Q: What does a mean-field microkinetic model on RPBE//rev-vdW-DF2 (worse than guessing on published processes) give for TiSi2 deposited by thermal ALD (Ti(CH3)Cl3 pulse, then Si2H6 pulse) on Si/Ti-terminated C54-TiSi2(131) (axes a < b < c) (doses: 10 Pa for 2 s then 100 Pa for 10 s, with 5 s purges) (remark: this model missed its lab check; growth from the precursor alone may be false; the model has no sink for the precursor's carbon, so any that stays limits growth; saturation is unsure, as dense layers rebuild the surface; no growth of TiSi2, with solid C favoured; that may be false, as this functional puts deposition too far uphill)?
A: The net Si gain per ALD cycle at a substrate temperature of 400 °C is 0.00 atoms/nm² and the net Ti gain per ALD cycle at a substrate temperature of 400 °C is 0.00 atoms/nm².